Simulation summary

Q: What does r²SCAN give for a (0001)-oriented surface of hexagonal Sc5Ga3 in P63/mcm (terminated by a half layer of Sc, with Sc3Ga3 beneath)?
A: The surface relaxation Δz of the outer Sc atoms (relative to the slab center, outward positive) is -0.08 Å.